First-principles data

aqueous cleavage of the Si-N bond of SiCl(OH)2-NHSiH3 (a cluster model of nitride with leftover Cl) by HO2⁻ (keeping its O-O bond), 3 further explicit waters, etchant at 1 mol/L, associative path
functional: PBE0-D3(BJ)/SMD//B3LYP-D4
remark: this method missed its lab check
ΔG(INT3, adduct) vs. separated reactants at 25 °C: 9.7 kJ/mol
ΔG(TS4) vs. separated reactants (Si–N cleavage, 25 °C): 15.8 kJ/mol
ΔG(separated reactants → product complex) at 25 °C: -32.8 kJ/mol